Computed values

Task: estimate the PBE0 result for Ru2SiGe (space group P21, No. 4) (remark: doubtful: it includes the strain energy of another functional's geometry).
Answer: E_mix (ref. RuSi and RuGe, both P213) 14.03 meV per atom